In the lab, In2O3 (cubic, Ia-3) shows a band gap of 2.8 eV. We ran DFT-PBE on In2O3 in C2/m and found that its computed smallest direct gap is 0.782 eV.